DFT results

Compound, Symmetry, Case, Method, Remark, Substitution energy [eV]
TeO2, C2/c, "Sc substituting for Te, 1 in 8", r2SCAN meta-GGA, doubtful: it includes the strain energy of another functional's geometry, -4.49
thallium cadmium zirconium fluoride (TlCdZrF₇), Cmcm, "In_Cd, 1 out of 4", HSE06 hybrid DFT, -, 1.25
sodium molybdenum oxide (NaMoO₂), P-1, "Ta_Mo (site 2 of 2), 1 out of 8", DFT (PBEsol), -, -0.88
Ga₂SSe, -, "I_Se in a sheet, 1 out of 8", HSE06 hybrid DFT, -, 1.99